First-principles data

compound  symmetry  method  remark  energy relative to the composition-weighted average of WSnTe4 and WSnS4 in their Cm forms [meV per atom]
Sn2W2Te3S5  P1, No. 1  rVV10  doubtful: the cell and its end members may not have kept one structure  -4.665